Calculated properties

hybrid DFT (HSE06) gives an isolated sheet of SnHfSeS3 (remark: doubtful: it includes the strain energy of another functional's geometry) a mixing energy relative to isostructural HfSnSe4 and HfSnS4 sheets of 14.27 meV atom⁻¹.